[transition-state theory on r2SCAN+rVV10 with PBEsol's prefactor] single Mo adatom on Co(1 ML, pseudomorphic)/Cu(111) (remark: not checked against measurements; the added element's arrangement is assumed): rate per path of hopping in the easiest direction (25 °C) = 8.3e+06 s⁻¹, rate per path of hopping in the easiest direction (100 °C) = 1.1e+08 s⁻¹, rate per path of hopping in the easiest direction (250 °C) = 2.2e+09 s⁻¹, rate per path of hopping in the easiest direction (400 °C) = 1.1e+10 s⁻¹